NbTiC2 (space group Pmmn); DFT-HSE06; formation energy -0.89 eV atom⁻¹
GeNb3C3Sn (space group Pmm2); rVV10 (remark: without LO-TO splitting); highest Γ-point phonon frequency 628 1/cm
hafnium lead carbide MAX phase; DFT-PBEsol; DOS near E_F (about ±0.2 eV) 0.384 states/eV per atom
CdPtSn2O6 (space group Cmmm), 6 GPa; rev-vdW-DF2; volume 12.5 Å³ per atom
SrCaPt3Zn (space group R3m), ε_[1-100] = +0.75%, uniaxial; DFT-r2SCAN; lowest optical phonon frequency at Γ (imaginary shown as negative) 75.71 1/cm
ZrTi2O (space group Cmmm); DFT (LDA); volume 14.0 Å³ per atom
SrMgTiPt2 (space group I-4m2); r²SCAN+SOC; formation energy -0.81 eV atom⁻¹
Pb2SnSeTe2 (space group Cm); DFT-PBEsol; lattice parameter a 7.685 Å; lattice parameter b 4.437 Å; c lattice constant 10.87 Å; density 7.769 g/cc; average nearest-neighbor distance 3.105 Å; average distance d_avg from Se to the 6 nearest atoms 3.038 Å
KGeO3 (space group P4mm), with the lattice vectors of KSnO3; optB86b-vdW (remark: doubtful: the average over energy may be far from the value at the Fermi level itself, and can even change the other way); DOS near E_F (about ±0.2 eV) 1.772 states/eV per atom
GaAlAsSb (space group Pmc2_1), +1% biaxial strain parallel to (100); PET-MAD-S 1.6+D3(BJ) (machine-learned potential); strain energy 2.094 meV atom⁻¹; ⟨σ_∥⟩ (tension positive) 1.285 GPa
GaAl4As5 (space group I-4m2), with the lattice vectors of GaAl4P5; TPSS; calculated lowest direct bandgap 1.380 eV
Ti2V3Fe (space group R-3m); HSE12; volume 13.7 Å³ per atom
CdMg2Te3 (space group Cc); DFT-r2SCAN; formation energy -0.89 eV atom⁻¹
CaRhSi3 (space group I4mm); DFT-r2SCAN; bulk resistivity at room temperature 34.1 μΩ-cm
HfGe2 (hafnium digermanide) (space group Fddd); r²SCAN+SOC; formation energy -0.43 eV atom⁻¹
CsRb2AuC4N4 (space group Cc); HISS+SOC (remark: doubtful: the cell isn't fully relaxed); calculated energy band gap 5.84 eV
Sc3As2 (space group R-3m); LDA (VWN); calculated energy band gap 0.00 eV
Mg2Cd3S2Te3 (space group Imm2); PET-MAD-S 1.6+D3(BJ) (machine-learned potential); formation energy -0.89 eV atom⁻¹
AgBiO2 (space group R-3m); mBEEF; formation energy -0.83 eV atom⁻¹
BeZn4SeTe4 (space group Imm2), biaxially strained by +1.5% in the (001) plane, cell otherwise fixed; r²SCAN+SOC; calculated lowest direct bandgap 1.653 eV
atokite (Pd3Sn), +2% biaxial strain parallel to (110); vdW-DF3-opt1; strain energy 9.923 meV atom⁻¹; ⟨σ_∥⟩ (tension positive) 5.200 GPa
Li3YAs2 (space group P-3m1); DFT-HSE06; θ_D from the mean sound velocity 438.1 K
CaCo2Si2 (space group I4/mmm), -2.4% biaxial strain parallel to (001); BEEF-vdW; volume 14.6 Å³ per atom
Tl2TiBr6 (space group C2/m); DFT-r2SCAN; electron effective mass 1.85 m₀